First-principles data

formula, case, theory, remark, result
Ba + Re system (two neutral atoms in free space), "lowest-energy electronic solution found, head-on encounter, energy as ECM", scalar-relativistic Hartree-Fock, not checked against measurements, minimum interatomic separation R_min in a collision at 300 eV 1.025 Å; minimum interatomic separation R_min in a collision at 1000 eV 0.765 Å; minimum interatomic separation R_min in a collision at 3000 eV 0.563 Å
Pd + Lu system (two neutral atoms in free space), "lowest-energy electronic solution found, head-on encounter, energy as ECM", scalar-relativistic r2SCAN, not checked against measurements, minimum interatomic separation R_min in a collision at 1 eV 1.769 Å; minimum interatomic separation R_min in a collision at 3 eV 1.708 Å; minimum interatomic separation R_min in a collision at 10 eV 1.575 Å; minimum interatomic separation R_min in a collision at 30 eV 1.395 Å; minimum interatomic separation R_min in a collision at 100 eV 1.157 Å; minimum interatomic separation R_min in a collision at 300 eV 0.938 Å
He + Ne system (two neutral atoms in free space), "lowest-energy electronic solution found, head-on encounter, energy as ECM", scalar-relativistic PBE0, the same calculation in r2SCAN missed its lab check on noble gases' repulsion below 80 eV, minimum interatomic separation R_min in a collision at 1 eV 1.544 Å; minimum interatomic separation R_min in a collision at 3 eV 1.291 Å; minimum interatomic separation R_min in a collision at 10 eV 1.006 Å; minimum interatomic separation R_min in a collision at 30 eV 0.714 Å; minimum interatomic separation R_min in a collision at 100 eV 0.4137 Å; minimum interatomic separation R_min in a collision at 300 eV 0.2606 Å
B + La system (two neutral atoms in free space), "lowest-energy electronic solution found, head-on encounter, energy as ECM", scalar-relativistic CCSD(T), not checked against measurements, minimum interatomic separation R_min in a collision at 1 eV 1.636 Å; minimum interatomic separation R_min in a collision at 3 eV 1.540 Å; minimum interatomic separation R_min in a collision at 10 eV 1.352 Å; minimum interatomic separation R_min in a collision at 30 eV 1.135 Å; minimum interatomic separation R_min in a collision at 100 eV 0.870 Å; minimum interatomic separation R_min in a collision at 300 eV 0.629 Å